First-principles data

With GGA-PBEsol, we obtain for rhombohedral BaBiO3 a formation energy of -1.94 eV atom⁻¹.